Computed values

r2SCAN+U predicts that Sr9Ni7O21 [R-3c] has a F$_{vib}$(50 K) of 61 meV per atom, a F$_{vib}$(100 K) of 59 meV per atom, a F$_{vib}$(200 K) of 49 meV per atom, a F$_{vib}$(298 K) of 31 meV per atom, a F$_{vib}$(600 K) of -62 meV per atom and a F$_{vib}$(1000 K) of -242 meV per atom.

r2SCAN gives the silver zinc indium sulfide Ag$_2$ZnIn$_2$S$_5$ [Cm] (T = 300 K) an a-axis lattice thermal conductivity of a single 100 nm grain of 0.77 W/m-K, a lattice thermal conductivity along the b axis within a single 100 nm grain of 1.5 W/m-K and a grain-interior phonon thermal conductivity parallel to c at 100 nm grain size of 0.63 W/m-K.

r2SCAN gives the calcium vanadium nitride Ca$_5$VN$_5$ [Pbcm] a root mean square displacement (RMSD) of N along the crystallographic a axis at 298 K of 0.084 Å, a u$_{rms}$(N) along b at 298 K of 0.090 Å and a square root of the c-axis mean-square displacement (MSD) of N at 298 K of 0.089 Å.

r2SCAN + spin-orbit coupling gives the strontium indium oxide Sr$_3$In$_2$O$_6$ [I4/mmm] an intrinsic Seebeck coefficient at 900 K of -359 μV K⁻¹.

r2SCAN+rVV10 and r2SCAN predicts that Ba2ZnTe2F2 [P-4m2] has a mean energy of the longitudinal polar phonons of 26 meV.

r2SCAN+rVV10 gives the zinc chromium telluride ZnCr$_2$Te$_4$ [Fd$\bar{3}$m] (T = 300 K) a median phonon mean free path for heat conduction of 140 nm, a median speed of heat-carrying phonons of 2.0 km s⁻¹ and a median relaxation time of heat-carrying phonons of 58 ps.

r2SCAN gives Ag$_2$PdP$_2$O$_7$ [C2/c] (remark: without LO-TO splitting) a highest Γ-point phonon frequency of 1163 1/cm.

r2SCAN gives the zinc platinum iridium oxide ZnPtIrO$_6$ [P$\bar{3}$1c] (T = 600 K) a lattice thermal conductivity (k$_L$) of 3.0 W/m-K, a k$_L$ (no isotope scattering) of 3.0 W/m-K, a lattice thermal conductivity including grain-boundary scattering (100 nm grains) of 2.5 W/m-K, a lattice thermal diffusivity of 0.88 mm²/s, a C$_V$ of 3.46 MJ/(m³ K) and a heat-capacity-weighted mean anharmonic linewidth relative to frequency (%) of 3.6.

HSE06 + spin-orbit coupling gives conduction-band electrons in Cu$_2$ZrSeS$_2$ [C2/m] a Seebeck coefficient (1e+18 cm⁻³ doping, 300 K) of -482 μV K⁻¹, a Seebeck coefficient (1e+19 cm⁻³ doping, 300 K) of -287 μV K⁻¹, a Seebeck coefficient (1e+20 cm⁻³ doping, 300 K) of -121 μV K⁻¹ and a Seebeck coefficient (1e+21 cm⁻³ doping, 300 K) of -20 μV K⁻¹.

r2SCAN predicts that the zinc tantalum oxide ZnTa$_2$O$_6$ [Imm2] (T = 300 K) has a lattice thermal conductivity (k$_L$) of 4.7 W/m-K, a k$_L$ (no isotope scattering) of 4.7 W/m-K, a lattice thermal conductivity including grain-boundary scattering (100 nm grains) of 3.7 W/m-K, a lattice thermal diffusivity of 1.8 mm²/s, a C$_V$ of 2.64 MJ/(m³ K) and a heat-capacity-weighted mean anharmonic linewidth relative to frequency (%) of 4.3.

r2SCAN predicts that SrHfTeO6 [P-31c] (at 600 K) has a median group velocity of heat-carrying phonons along the direction of highest thermal conductivity of 2.1 km s⁻¹ and a median τ of heat-carrying phonons along the κ$_{max}$ direction of 5.5 ps.

r2SCAN predicts that the zirconium nickel arsenide Zr$_2$NiAs [P2$_1$/m] has a relative increase in electrical resistivity with temperature at room temperature of 0.36 % per K, a 77 K resistivity of 7.4 μΩ·cm, a 8 nm wire resistivity at room temperature along the best of three axes of 35 μΩ·cm, a current-weighted MFP at room temperature of 4.2 nm, a Drude relaxation time at room temperature of 11 fs and an electronic thermal conductivity κ$_e$ at room temperature estimated using the Wiedemann-Franz law of 15 W/m-K.

r2SCAN+rVV10 and PBEsol+U gives MnIn$_2$Se$_2$S$_2$ [C2] a maximum TSM electromechanical coupling k² of 2.6 %, a maximum effective transverse piezoelectric stress constant of a clamped thin film of 0.31 C m⁻² and a maximum piezoelectric energy-harvesting figure of merit (FOM) of 1.0 GPa.

HSE06 + spin-orbit coupling gives valence-band holes in InAsSe [Pnma] a (S²σ/τ)_max at room temperature of 13 ×10¹⁰ W/(m K² s), a (S²σ/τ)_max at T = 600 K of 28 ×10¹⁰ W/(m K² s) and a (S²σ/τ)_max at T = 900 K of 39 ×10¹⁰ W/(m K² s).

r2SCAN+U gives the magnesium manganese fluoride MgMn$_2$F$_6$ [R$\bar{3}$] (T = 300 K) a cubic force at classical thermal amplitudes (% of harmonic) of 24, a percentage share of four-phonon interactions in the scattering of heat-conducting phonons of 15 and a wave-like tunneling share of κ$_L$ in percent of 13.

r2SCAN gives ZrNb(PO$_4$)$_3$ [R3c] a C$_{11}$ of 212 GPa, a C$_{12}$ of 109 GPa, a C$_{13}$ of 87.7 GPa, a C$_{33}$ of 76.1 GPa, a C$_{44}$ of 52.1 GPa and a C$_{14}$ of -13.7 GPa.